Simulation summary

* Co1 Ru1 Si4 in R-3m, No. 166: r²SCAN (remark: doubtful: it includes the strain energy of another functional's geometry) formation energy from the elements -0.33 eV/atom
* Si4 Ta3 Zr1 in Pmm2, No. 25: GGA-PBE density of states within about 0.2 eV of the Fermi energy 0.439 states/eV per atom
* trivanadium tetrasulfide in C2/m, No. 12: GGA-PBEsol magnetic moment 0.26 Bohr magnetons per atom
* Au1 Ir1 Ti6 in Pm-3, No. 200: revPBE calculated E_gap 0.00 eV
* fluorite-type cobalt disilicide: GGA-PBEsol ρ 5.099 g/cm^3, mean distance to the closest neighbouring atom 2.300 Å, unit cell dimension a 5.313 Å, average nearest-neighbor distance at the 8-coordinate Co site 2.300 Å [measured: density 4.95 g/cm³ (cubic), a = 5.376 Å (fluorite type)]
* Ge1 Se6 Sn2, atomically thin sheet, +3% biaxial strain in its plane: GGA-PBE lowest optical phonon frequency at Γ (imaginary shown as negative) 57.68 cm^-1
* B2 Co1 Pt1 in Pmn21, No. 31: MACE-MPA-0 (machine-learned potential) volume 9.8 Å^3/atom
* CoFe in R-3m: r²SCAN (remark: doubtful: it includes the strain energy of another functional's geometry) formation energy from the elements 0.03 eV/atom
* beta-silicon nitride, +0.8% biaxial strain in the (0001) plane: GGA-PBEsol energy difference ΔE with respect to the unstrained lattice 2.199 meV/atom, avg. in-plane stress (+ = tension) 4.348 GPa
* Ni1 Pd3 Si8 in Cmmm, No. 65: PW91 density of states within about 0.4 eV of the Fermi energy 0.334 states/eV per atom
* ordered BaZr0.5Ti0.5O3 in P4/mmm, No. 123, -2% biaxial strain in the (110) plane: rigid-ion Morse (force field) energy difference ΔE with respect to the unstrained lattice 12.19 meV/atom, avg. in-plane stress (+ = tension) -7.265 GPa
* Rh2O3 in R-3c, +1.6% biaxial strain in the (0001) plane, other dimensions held: r²SCAN lowest optical phonon frequency at Γ (imaginary shown as negative) 193.9 cm^-1